## In3GaO6 (R3), Pb substituting for Ga, 1/4 substitution
DFT (PBE) results
remark: doubtful
net spin magnetization integrated over the cell: 0.437 μB
largest local magnetic moment (spin contribution): 0.089 μB